Calculated properties

Compound, Space group, Case, Theory, Remark, Result, observed
Y3Rh2Sn, P4/mmm, -, DFT-HSE06, doubtful: it includes the strain energy of another functional's geometry, E_f -0.9 eV atom⁻¹, -
Ga4Al2As5Sb, P1, "neutral As vacancy (VAs) (site 1 of 5), 24-atom simulation cell, with respect to the elemental phases", MACE-MPA-0 (machine-learned potential), -, energy of formation 2.6 eV, -
FePt4Ni4, I4/mmm, "(110) surface plane, 11.1 Å thick film", DFT-HSE06, -, calculated Eg 0.0 eV, -
Pd2AuBi, -, "(110) thin film, around 9 Å in thickness", MS-PBEl, -, E_vac − EF 4.5 eV, -
Ga3AlAs4, R3m, "Pb dopant on an Al site (PbAl) (site 2 of 2), on 1 of 6 sublattice sites", DFT-HSE06, "doubtful: differences from other cells or methods may come from unequal k-meshes, smearings or other settings", calculated widest DOS gap near the Fermi level EF 0.709 eV; total spin moment ms of the cell 1 μB; highest spin magnetic moment among all atomic sites 0.103 μB, "Ga0.75Al0.25As (alloy, F-43m): band gap 1.81 eV (film, 300 K, direct, reflectivity)"
Ru3Pt5, P4/mmm, "(110) surface plane, 3.8 Å thick film", DFT-r2SCAN, -, average nearest-neighbor distance ⟨dNN⟩ 2.520 Å; distance between the top and bottom atomic planes of the slab 1.972 Å; closest atom–atom distance 2.401 Å, -
SrBiBS4, C2/m, "(110) surface plane, 11.2 Å thick film", PBEsol+D3(BJ), -, calculated lowest direct bandgap 2.005 eV, -
B2PAs, I-42d, "(110) surface plane, 8.2 Å thick film", DFT-HSE06, -, ionization potential (IP) 6.0 eV, -
MnPt6Zn5, Cmmm, "(010) surface plane, 12.0 Å thick film", DFT-PBEsol, not the ground state, average DOS within approximately ±0.2 eV of the Fermi level 0.350 states/eV per atom; spin polarization near EF -11.17 %; highest spin magnetic moment among all atomic sites 3.688 μB, -
VNi6Si, P4/mmm, "Pt dopant on a Ni site (Pt_Ni) (next to 8 Ni and 4 Si), dopant: Pt, 4.17%", DFT-PBEsol, "doubtful: the average over energy may be far from the value at the Fermi level itself, and can even change the other way", average DOS within approximately ±0.4 eV of the Fermi level 0.835 states/eV per atom, -
MgRhCuSn, F-43m, "(110) surface plane, 8.9 Å thick film", r²SCAN+SOC, doubtful: it includes the strain energy of another functional's geometry, γ_surf 1.0 J m-2, -
Fr2MoOCl5, I4mm, "(100) surface, 10.9 Å film", DFT-PBEsol, -, γ_surf 0.1 J m-2, -
Ca2CuO3, Immm, -, DFT-r2SCAN, -, average DOS within approximately ±0.4 eV of the Fermi level 0.123 states/eV per atom, -
Y4Sb3Bi, Pm-3m, "As dopant on a Bi site (AsBi), on 1 of 4 sublattice sites", rMS-RPBEl, doubtful: it includes the strain energy of another functional's geometry, substitution energy -1.2 eV, -
RbLaSe2, R-3m, "(11-20) surface plane, 17.6 Å thick film", N12, -, electron affinity χ 2.0 eV, -
MgCd4Te5, R3m, "(11-20) surface, 9.2 Å film", DFT-HSE06, -, electron affinity χ 3.5 eV, -